Computed values

* H3SBr (R3m), +3% uniaxial strain along [1-100]: HSE06+D3 wavenumber of the lowest-lying optical phonon at the Brillouin zone centre (negative if imaginary) 99.57 cm-1
* Cl6CsInKLu (R3, rhombohedral): LDA (remark: doubtful) direction-averaged hole mass mh (harmonic mean) 0.983 m0
* CSi11 (P-4m2): r2SCAN mass density 2.431 g cm⁻³, avg. NN distance rNN 2.265 angstrom, cell length a 3.718 angstrom, c-axis lattice parameter 15.86 angstrom, mean distance d_avg of the 4 nearest atoms from the C site 2.101 angstrom
* β1-Ni3Si: rev-vdW-DF2 wavenumber of the lowest-lying optical phonon at the Brillouin zone centre (negative if imaginary) 197.6 cm-1